Computed values

antipolar Pbca-Hf0.5Zr0.5O2 with 6.25% of the host cations replaced by magnesium and 3.12% of the oxygen sites left vacant to compensate, epitaxially strained to the (001) plane of the polar phase at -2% biaxial strain, in its own lowest-energy orientation, single Hf15Zr15Mg2O62 SQS; r²SCAN+rVV10; effective coordination number of O: 3.4; average length of bonds to O: 2.130 Å